Computed values

Formula, Case, Method, Remark, Transition level above valence band of amorphous GeO2 (0/-2) [eV], Transition level below conduction band of amorphous GeO2 (0/-2) [eV]
germanium vacancy close to the Ge(001)/GeO2 interface, "layer: amorphous GeO2, distance from interface 2: 0.1 Å, bonded atoms: 1 Ge + 3 O", hybrid DFT (HSE06), one site in one model; one charge is only metastable; the defect moves or rebonds away from this site; includes a wider rearrangement of the stack; this method missed its lab check, 4.45, 0.73